{"formula": "KCdAsF₆", "sg": "P312, trigonal", "xc": "r²SCAN+SOC", "valence-band spin splitting Δv [meV]": 1, "spin splitting ΔCB [meV]": 70}
{"formula": "C21H18Si", "sg": "P-1", "xc": "r²SCAN+SOC", "valence-band spin splitting Δv [meV]": 0.00, "valence-band spin-splitting strength αv [eV Å]": 0.00, "spin splitting ΔCB [meV]": 0.00, "SOC-induced spin-splitting parameter α (conduction band) [eV Å]": 0.00}
{"formula": "C16H12BF4FeNO2", "sg": "P-1", "xc": "r²SCAN+SOC", "valence-band spin splitting Δv [meV]": 0.00, "valence-band spin-splitting strength αv [eV Å]": 0.00, "spin splitting ΔCB [meV]": 0.00, "SOC-induced spin-splitting parameter α (conduction band) [eV Å]": 0.00}
{"formula": "K₂Ag₂TiS₄", "sg": "P4₂/mcm, tetragonal", "xc": "r²SCAN+SOC", "valence-band spin splitting Δv [meV]": 0.00, "valence-band spin-splitting strength αv [eV Å]": 0.00, "spin splitting ΔCB [meV]": 0.00, "SOC-induced spin-splitting parameter α (conduction band) [eV Å]": 0.00}
{"formula": "MgIn₂GeN₄", "sg": "I-42m, tetragonal", "xc": "r²SCAN+SOC", "valence-band spin splitting Δv [meV]": 0.00, "spin splitting ΔCB [meV]": 0.00}
{"formula": "Mg₂ScTaO₆", "sg": "R3, rhombohedral", "xc": "r²SCAN+SOC", "valence-band spin splitting Δv [meV]": 42, "spin splitting ΔCB [meV]": 120}
{"formula": "MoFeSn", "sg": "F-43m, cubic", "xc": "r²SCAN+SOC", "valence-band spin splitting Δv [meV]": 120, "spin splitting ΔCB [meV]": 0.00, "SOC-induced spin-splitting parameter α (conduction band) [eV Å]": 0.12}
{"formula": "La₃Si₆N₁₁", "sg": "P4bm, tetragonal", "xc": "r²SCAN+SOC", "valence-band spin splitting Δv [meV]": 0.00, "spin splitting ΔCB [meV]": 0.00}
{"formula": "lead hexaselenohypodiphosphate (Pb₂P₂Se₆)", "sg": "P2₁/c, monoclinic", "xc": "r²SCAN+SOC", "valence-band spin splitting Δv [meV]": 0.00, "valence-band spin-splitting strength αv [eV Å]": 0.00, "spin splitting ΔCB [meV]": 0.00, "SOC-induced spin-splitting parameter α (conduction band) [eV Å]": 0.00}
{"formula": "C₂₃H₁₄N₂", "sg": "P2₁, monoclinic", "xc": "r²SCAN+SOC", "valence-band spin splitting Δv [meV]": 0.00, "spin splitting ΔCB [meV]": 0.00}
{"formula": "rubidium indium diselenide (RbInSe₂)", "sg": "C2/c, monoclinic", "xc": "r²SCAN+SOC", "valence-band spin splitting Δv [meV]": 0.00, "valence-band spin-splitting strength αv [eV Å]": 0.00, "spin splitting ΔCB [meV]": 0.00, "SOC-induced spin-splitting parameter α (conduction band) [eV Å]": 0.00}
{"formula": "ordered Hg₀.₅Cd₀.₅S", "sg": "Pna2₁, orthorhombic", "xc": "r²SCAN+SOC", "valence-band spin splitting Δv [meV]": 0.00, "valence-band spin-splitting strength αv [eV Å]": 0.09, "spin splitting ΔCB [meV]": 0.00}
{"formula": "PbSnCl₄", "sg": "P2₁/c, monoclinic", "xc": "r²SCAN+SOC", "valence-band spin splitting Δv [meV]": 0.00, "valence-band spin-splitting strength αv [eV Å]": 0.00, "spin splitting ΔCB [meV]": 0.00, "SOC-induced spin-splitting parameter α (conduction band) [eV Å]": 0.00}
{"formula": "KBeCl3", "sg": "C2/m", "xc": "r²SCAN+SOC", "valence-band spin splitting Δv [meV]": 0.00, "valence-band spin-splitting strength αv [eV Å]": 0.00, "spin splitting ΔCB [meV]": 0.00, "SOC-induced spin-splitting parameter α (conduction band) [eV Å]": 0.00}
{"formula": "Li₄BeCl₆", "sg": "Cc, monoclinic", "xc": "r²SCAN+SOC", "valence-band spin splitting Δv [meV]": 0.00, "spin splitting ΔCB [meV]": 0.00}
{"formula": "TlCO₃", "sg": "R-3, rhombohedral", "xc": "r²SCAN+SOC", "valence-band spin splitting Δv [meV]": 0.00, "valence-band spin-splitting strength αv [eV Å]": 0.00, "spin splitting ΔCB [meV]": 0.00, "SOC-induced spin-splitting parameter α (conduction band) [eV Å]": 0.00}
{"formula": "Sr₃MgSiN₄", "sg": "Pnna, orthorhombic", "xc": "r²SCAN+SOC", "valence-band spin splitting Δv [meV]": 0.00, "valence-band spin-splitting strength αv [eV Å]": 0.00, "spin splitting ΔCB [meV]": 0.00, "SOC-induced spin-splitting parameter α (conduction band) [eV Å]": 0.00}
{"formula": "CaBi₆O₄(PO₄)₄", "sg": "P-1, triclinic", "xc": "r²SCAN+SOC", "valence-band spin splitting Δv [meV]": 0.00, "valence-band spin-splitting strength αv [eV Å]": 0.00, "spin splitting ΔCB [meV]": 0.00, "SOC-induced spin-splitting parameter α (conduction band) [eV Å]": 0.00}
{"formula": "RbNa₂Tl₃Cl₆", "sg": "C2/m, monoclinic", "xc": "r²SCAN+SOC", "valence-band spin splitting Δv [meV]": 0.00, "valence-band spin-splitting strength αv [eV Å]": 0.00, "spin splitting ΔCB [meV]": 0.00, "SOC-induced spin-splitting parameter α (conduction band) [eV Å]": 0.00}
{"formula": "K2PO2N", "sg": "Cmcm", "xc": "r²SCAN+SOC", "valence-band spin splitting Δv [meV]": 0.00, "valence-band spin-splitting strength αv [eV Å]": 0.00, "spin splitting ΔCB [meV]": 0.00, "SOC-induced spin-splitting parameter α (conduction band) [eV Å]": 0.00}
{"formula": "t-aluminium fluoride", "xc": "r²SCAN+SOC", "valence-band spin splitting Δv [meV]": 0.00, "valence-band spin-splitting strength αv [eV Å]": 0.00, "spin splitting ΔCB [meV]": 0.00, "SOC-induced spin-splitting parameter α (conduction band) [eV Å]": 0.00}
{"formula": "Sr₆P₃N", "sg": "R-3, rhombohedral", "xc": "r²SCAN+SOC", "valence-band spin splitting Δv [meV]": 0.00, "valence-band spin-splitting strength αv [eV Å]": 0.00, "spin splitting ΔCB [meV]": 0.00, "SOC-induced spin-splitting parameter α (conduction band) [eV Å]": 0.00}
{"formula": "C₈H₆ClNO", "sg": "P2₁/c, monoclinic", "xc": "r²SCAN+SOC", "valence-band spin splitting Δv [meV]": 0.00, "valence-band spin-splitting strength αv [eV Å]": 0.00, "spin splitting ΔCB [meV]": 0.00, "SOC-induced spin-splitting parameter α (conduction band) [eV Å]": 0.00}
{"formula": "C₁₅H₁₀BrFO₂S", "sg": "P-1, triclinic", "xc": "r²SCAN+SOC", "valence-band spin splitting Δv [meV]": 0.00, "valence-band spin-splitting strength αv [eV Å]": 0.00, "spin splitting ΔCB [meV]": 0.00, "SOC-induced spin-splitting parameter α (conduction band) [eV Å]": 0.00}
{"formula": "K₃Zr(SO₄)F₅·H₂O", "sg": "P2₁/c, monoclinic", "xc": "r²SCAN+SOC", "valence-band spin splitting Δv [meV]": 0.00, "valence-band spin-splitting strength αv [eV Å]": 0.00, "spin splitting ΔCB [meV]": 0.00, "SOC-induced spin-splitting parameter α (conduction band) [eV Å]": 0.00}
{"formula": "BaIr₄S₈", "sg": "C2/m, monoclinic", "xc": "r²SCAN+SOC", "valence-band spin splitting Δv [meV]": 0.00, "valence-band spin-splitting strength αv [eV Å]": 0.00, "spin splitting ΔCB [meV]": 0.00, "SOC-induced spin-splitting parameter α (conduction band) [eV Å]": 0.00}
{"formula": "SnIrSe", "sg": "P2₁/c, monoclinic", "xc": "r²SCAN+SOC", "valence-band spin splitting Δv [meV]": 0.00, "valence-band spin-splitting strength αv [eV Å]": 0.00, "spin splitting ΔCB [meV]": 0.00, "SOC-induced spin-splitting parameter α (conduction band) [eV Å]": 0.00}
{"formula": "ordered GeSe₀.₂₅S₀.₇₅", "sg": "P-1, triclinic", "xc": "r²SCAN+SOC", "valence-band spin splitting Δv [meV]": 0.00, "valence-band spin-splitting strength αv [eV Å]": 0.00, "spin splitting ΔCB [meV]": 0.00, "SOC-induced spin-splitting parameter α (conduction band) [eV Å]": 0.00}
{"formula": "YMo₂SbO₉", "sg": "C2/c, monoclinic", "xc": "r²SCAN+SOC", "valence-band spin splitting Δv [meV]": 0.00, "valence-band spin-splitting strength αv [eV Å]": 0.00, "spin splitting ΔCB [meV]": 0.00, "SOC-induced spin-splitting parameter α (conduction band) [eV Å]": 0.00}
{"formula": "Na2(SH)I", "sg": "P21/m", "xc": "r²SCAN+SOC", "valence-band spin splitting Δv [meV]": 0.00, "valence-band spin-splitting strength αv [eV Å]": 0.00, "spin splitting ΔCB [meV]": 0.00, "SOC-induced spin-splitting parameter α (conduction band) [eV Å]": 0.00}
{"formula": "Bi₂InS₄I", "sg": "C2/m, monoclinic", "xc": "r²SCAN+SOC", "valence-band spin splitting Δv [meV]": 0.00, "valence-band spin-splitting strength αv [eV Å]": 0.00, "spin splitting ΔCB [meV]": 0.00, "SOC-induced spin-splitting parameter α (conduction band) [eV Å]": 0.00}
{"formula": "SrLaAlS₄", "sg": "P2₁/m, monoclinic", "xc": "r²SCAN+SOC", "valence-band spin splitting Δv [meV]": 0.00, "valence-band spin-splitting strength αv [eV Å]": 0.00, "spin splitting ΔCB [meV]": 0.00, "SOC-induced spin-splitting parameter α (conduction band) [eV Å]": 0.00}